r²SCAN-D4/SMD//B3LYP-D4 run on aqueous Zr(OH)3-OZr(OH)3 + HF reaction (Zr–O cleavage, ZrO2 cluster model), plus 3 explicit H2O, etchant conc. 1 M, route beginning with attachment of the incoming group to the metal (remark: this method missed its lab check; the change with temperature is unreliable; the metal has fewer neighbors than in many solids, so may react far more easily than its film; the metal may hold too few waters; ωB97M-V's barriers on metals are below measured ones; forms with a further bridge, which can be much lower, were left out) finished: log10(k_Eyring/s⁻¹) per bond at 80 °C with 1 mol/L etchant = 5.6
PBE0-D3(BJ)/SMD//B3LYP-D4 run on Si-Si scission by F⁻(aq) (Si model cluster: SiH2(SiH3)-SiH3), 1 further explicit water, etchant at 1 mol/L, associative path (remark: this method missed its lab check; the change with temperature is unreliable; rough, as its top isn't a saddle; with so few waters the separated reactants lie too high, so the etchant seems too reactive) finished: log10(k_Eyring/s⁻¹) per bond at 80 °C with 1 mol/L etchant = 1.4
ωB97M-V/C-PCM//B3LYP-D4 run on aqueous-phase Si–N bond scission by F⁻/NH4⁺ in the SiN_x model cluster SiF3-N(SiH3)2, extra explicit H2O: 3, etchant: 1 mol/L, preassociated, mechanism: associative (remark: this method missed its lab check; the change with temperature is unreliable; ωB97M-V's Si-N barriers are far below those from measured etch rates) finished: log10(k_Eyring/s⁻¹) per bond at 80 °C with 1 mol/L pre-associated etchant = 6.1
r²SCAN-D4/SMD//B3LYP-D4 run on wet-etch step in which aqueous HF2⁻ breaks the Ge-Si bond of the SiGe cluster model Ge(OH)2F-SiH3, microsolvated by 3 extra waters, 1 mol/L etchant, associative route (remark: this method missed its lab check; the change with temperature is unreliable; B3LYP-D4 and ωB97M-V disagree, so the saddle may be misplaced; ωB97M-V's barriers for Ge and SiGe are far above those from measured etch rates) finished: log10(k_Eyring/s⁻¹) per bond at 80 °C with 1 mol/L etchant = -9.8